Computed values

Calculations on InAs (space group F-43m) doped with 5.6×10²⁰ cm⁻³ Si occupying 3.12% of the In sublattice (ordered neutral dopants, r2SCAN+rVV10 lattice parameters of the pristine host, spin-orbit coupling neglected) with HSE06 on r²SCAN geometries (remark: this method missed its lab check) yield a computed ΔE_g (undoped host, same electron density, jellium background) of -0.036 eV.